Calculated properties

Compound, System, Theory, Remark, "log10 of the surface mass-transport diffusivity δD (cm³/s) at 100 °C along [11-1], stoichiometric crystal", "log10 of the surface mass-transport diffusivity δD (cm³/s) at 300 °C along [11-1], stoichiometric crystal", "log10 of the surface mass-transport diffusivity δD (cm³/s) at 400 °C along [11-1], stoichiometric crystal"
W vacancy in C11b-WSi2(112) (Si termination), "surface reconstructed within the as-cleaved cell, lowest-energy structure found", r2SCAN + transition-state theory with r2SCAN vibrations, this method missed its lab check on pure metals' adatoms; its lowest form is Si vacancy plus W vacancy plus Si adatom; a lower path may exist; may depend on the cell's size; this form of the face wouldn't be stable in equilibrium; may not be converged with the cell's size, -86.4, -58.8, -51.2